DFT results

compound & symmetry & system & functional & remark & surface energy σ [J m-2] \\
\hline
LiIn$_5$S$_8$ & F$\bar{4}$3m, no. 216 & (100)-oriented surface & r²SCAN & may be polar & 0.4 \\
CuTaO$_3$ & C2/m, no. 12 & (010)-oriented surface & r2SCAN+U & - & 1.0 \\